DFT results

Formula	Case	Theory	Remark	log10 of the net turnover frequency in s⁻¹ at 150 °C, neglecting competing reactions	log10 of the net turnover frequency in s⁻¹ at 250 °C, neglecting competing reactions	log10 of the net turnover frequency in s⁻¹ at 350 °C, neglecting competing reactions
amorphous SiO2 film surface with an areal OH density of 4.1/nm²	reaction O-H* + RuO4 → O-RuO3(OH)* at a full inhibitor layer of (dimethylamino)trimethylsilane (bound by SiMe3(NMe2) + H* → SiC3H9* + C2H7N; 2.8 per nm²), less one molecule per cell,, lateral cell area 1.45 nm², under 10 Pa of gas	transition-state theory on rev-vdW-DF2//r2SCAN+rVV10	not checked against measurements; one patch of a glass that a learned potential made; the product can fall back, so it assumes a further step that takes 1 s; the slab has a lower form; with estimated vibrations	-22.0	-20.2	-18.9